{"compound": "WMn2Ge", "space_group": "P4/mmm", "system": "+2.25% biaxial strain in the (001) plane", "method": "SCAN", "density of electronic states g(E) within roughly 0.2 eV on either side of the Fermi level [states/eV per atom]": 0.284, "mean magnitude of the group velocity on the Fermi surface [10⁵ m/s]": 4.237, "strain-induced change in total energy [meV/atom]": 19.04, "average in-plane normal stress (+ tensile, − compressive) [GPa]": 10.79}
{"compound": "AlB2-type TaB2", "space_group": "P6/mmm", "system": "+3.6% uniaxial strain along [11-20]", "method": "PBEsol", "density of electronic states g(E) within roughly 0.2 eV on either side of the Fermi level [states/eV per atom]": 0.325, "mean magnitude of the group velocity on the Fermi surface [10⁵ m/s]": 8.726, "strain-induced change in total energy [meV/atom]": 17.07, "uniaxial tensile stress (negative in compression) [GPa]": 16.42}
{"compound": "Nb3B4", "space_group": "Immm, #71", "system": "+2.4% biaxial strain in (010), no Poisson relaxation", "method": "v2-sregTM", "density of electronic states g(E) within roughly 0.2 eV on either side of the Fermi level [states/eV per atom]": 0.305}
{"compound": "InNbS3", "space_group": "P2_1/m, #11", "system": "(100) biaxial strain, ε = -1%", "method": "r2SCAN+D3(BJ)", "density of electronic states g(E) within roughly 0.2 eV on either side of the Fermi level [states/eV per atom]": 0.198, "strain-induced change in total energy [meV/atom]": 1.756, "average in-plane normal stress (+ tensile, − compressive) [GPa]": -1.329}
{"compound": "TiSiGe", "space_group": "Fdd2, #43", "system": "ε_[100] = +1%, uniaxial", "method": "LAK", "density of electronic states g(E) within roughly 0.2 eV on either side of the Fermi level [states/eV per atom]": 0.332}
{"compound": "Zr3Mn2Pd", "space_group": "P4/mmm, #123", "method": "LAK", "remark": "doubtful: the average over energy may be far from the value at the Fermi level itself, and can even change the other way", "density of electronic states g(E) within roughly 0.2 eV on either side of the Fermi level [states/eV per atom]": 0.293}
{"compound": "V5MnSi2", "space_group": "P-4m2, #115", "method": "mBEEF", "density of electronic states g(E) within roughly 0.2 eV on either side of the Fermi level [states/eV per atom]": 0.628}
{"compound": "Sc3TiSn2N2", "space_group": "P3m1, #156", "method": "HSE06", "density of electronic states g(E) within roughly 0.2 eV on either side of the Fermi level [states/eV per atom]": 0.309, "Hill shear modulus [GPa]": 89.56, "Young's modulus E in the Hill approximation [GPa]": 218.3, "elastic stiffness c11 [GPa]": 251.9, "elastic stiffness c12 [GPa]": 75.10, "elastic stiffness c13 [GPa]": 60.66}
{"compound": "Ta4Pd", "space_group": "I4/m, #87", "system": "pressure: 7.5 GPa", "method": "WC", "density of electronic states g(E) within roughly 0.2 eV on either side of the Fermi level [states/eV per atom]": 0.880}
{"compound": "Pt2Ir3Al5", "space_group": "P4/mmm, #123", "system": "in the Pt2Ni3Al5 lattice", "method": "r2SCAN", "density of electronic states g(E) within roughly 0.2 eV on either side of the Fermi level [states/eV per atom]": 0.360}
{"compound": "rock-salt indium(II) telluride", "method": "PBEsol", "density of electronic states g(E) within roughly 0.2 eV on either side of the Fermi level [states/eV per atom]": 0.469, "mean magnitude of the group velocity on the Fermi surface [10⁵ m/s]": 9.923}
{"compound": "SrIr2Si2", "space_group": "I4/mmm, #139", "method": "PBEsol", "density of electronic states g(E) within roughly 0.2 eV on either side of the Fermi level [states/eV per atom]": 0.277, "Hill shear modulus [GPa]": 93.76, "Young's modulus E in the Hill approximation [GPa]": 225.6, "elastic stiffness c11 [GPa]": 287.3, "elastic stiffness c12 [GPa]": 109.5, "elastic stiffness c13 [GPa]": 63.94}
{"compound": "SrAuAl2Ge", "space_group": "I4mm", "method": "mBEEF", "density of electronic states g(E) within roughly 0.2 eV on either side of the Fermi level [states/eV per atom]": 0.251}
{"compound": "Ba4Pd", "space_group": "Pm-3m, #221", "system": "in the Ba4Ni lattice", "method": "HSE06", "density of electronic states g(E) within roughly 0.2 eV on either side of the Fermi level [states/eV per atom]": 0.728, "Hill shear modulus [GPa]": 8.83, "Young's modulus E in the Hill approximation [GPa]": 22.48, "elastic stiffness c11 [GPa]": 28.36, "elastic stiffness c12 [GPa]": 10.56, "elastic stiffness c44 [GPa]": 8.78}
{"compound": "TaVIr6", "space_group": "P-6m2, #187", "method": "OFR2", "density of electronic states g(E) within roughly 0.2 eV on either side of the Fermi level [states/eV per atom]": 0.370}
{"compound": "FeNiCu2", "space_group": "I-4m2, #119", "system": "in the FePtCu2 lattice", "method": "r2SCAN", "density of electronic states g(E) within roughly 0.2 eV on either side of the Fermi level [states/eV per atom]": 0.573, "mean magnitude of the group velocity on the Fermi surface [10⁵ m/s]": 3.865, "spin polarization around the Fermi energy [%]": -47.97, "maximum spin magnetic moment on a single atom [μB]": 3.345, "μ_orb of the most magnetic element [μB]": 0.069}
{"compound": "HfNiAgAl", "space_group": "F-43m, #216", "method": "HSE06", "density of electronic states g(E) within roughly 0.2 eV on either side of the Fermi level [states/eV per atom]": 0.331, "mean magnitude of the group velocity on the Fermi surface [10⁵ m/s]": 4.785, "Hill shear modulus [GPa]": 33.02, "Young's modulus E in the Hill approximation [GPa]": 91.21, "elastic stiffness c11 [GPa]": 139.6, "elastic stiffness c12 [GPa]": 122.1}
{"compound": "CoNi2InSb", "space_group": "P-6m2, #187", "system": "+1.5% uniaxial deformation along [1-100], cell otherwise fixed", "method": "OFR2", "density of electronic states g(E) within roughly 0.2 eV on either side of the Fermi level [states/eV per atom]": 0.897}
{"compound": "Cr3Mo3Ge2", "space_group": "R32, #155", "method": "PBEsol+SOC", "density of electronic states g(E) within roughly 0.2 eV on either side of the Fermi level [states/eV per atom]": 0.681}
{"compound": "Nb5Cd", "space_group": "Cmmm, #65", "method": "optB88-vdW", "density of electronic states g(E) within roughly 0.2 eV on either side of the Fermi level [states/eV per atom]": 0.945}
{"compound": "TiCoGe", "space_group": "P-62m, #189", "method": "MS1", "density of electronic states g(E) within roughly 0.2 eV on either side of the Fermi level [states/eV per atom]": 0.463, "spin polarization around the Fermi energy [%]": -18.12, "maximum spin magnetic moment on a single atom [μB]": 1.097}
{"compound": "PtNb2Te6", "space_group": "C2/m, #12", "system": "pressure: 2 GPa", "method": "r2SCAN+rVV10", "density of electronic states g(E) within roughly 0.2 eV on either side of the Fermi level [states/eV per atom]": 0.245}
{"compound": "NiAs-type chromium monosulfide", "system": "in the NbS lattice", "method": "r2SCAN+rVV10", "density of electronic states g(E) within roughly 0.2 eV on either side of the Fermi level [states/eV per atom]": 0.502, "mean magnitude of the group velocity on the Fermi surface [10⁵ m/s]": 3.280, "spin polarization around the Fermi energy [%]": 35.85, "maximum spin magnetic moment on a single atom [μB]": 3.716, "experiment": "unstrained CrS (C2/c): ordered moment 3.4 μB (for Cr, 77 K)"}
{"compound": "TaCo2", "space_group": "Fd-3m", "system": "+0.75% biaxial strain in the (001) plane", "method": "HSE06", "density of electronic states g(E) within roughly 0.2 eV on either side of the Fermi level [states/eV per atom]": 0.909, "spin polarization around the Fermi energy [%]": 6.61, "maximum spin magnetic moment on a single atom [μB]": 1.615}